Simulation summary

MnFeSb2O8 (Cmmm)
functional: DFT-PBEsol
cell volume per atom: 11 Å3/atom

TaAsS (Immm)
functional: DFT-HSE06
cell volume per atom: 17 Å3/atom

vanadium tin platinum selenide VSn2PtSe8 (P3m1), ε_[0001] = +0.8%, uniaxial
functional: r2SCAN+rVV10
cell volume per atom: 24 Å3/atom

titanium platinum silicide TiPtSi (Pnma)
functional: PET-OMat-S (machine-learned potential)
cell volume per atom: 15 Å3/atom